DFT results

HSE06 gives Mn on the Ga site in α-gallium mononitride (charge 0, spin 2, about C3v symmetry) a net unpaired spin on all gallium atoms combined of 0.10 electrons, a net unpaired spin on all manganese atoms combined of 3.81 electrons and a net unpaired spin on all nitrogen atoms combined of 0.09 electrons.
DD-PBE0 on HSE06 geometries predicts that the N interstitial in indium gallium zinc oxide (InGaZnO₄) (P2/m) (Ga and Zn ordered in rows, charge +1, spin 1, about Cs symmetry) (remark: this charge is never the stable one) has a net unpaired spin on all gallium atoms combined of 0.01 electrons, a net unpaired spin on all indium atoms combined of 0.07 electrons, a net unpaired spin on all nitrogen atoms combined of 1.20 electrons, a net unpaired spin on all oxygen atoms combined of 0.73 electrons and a net unpaired spin on all zinc atoms combined of 0.00 electrons.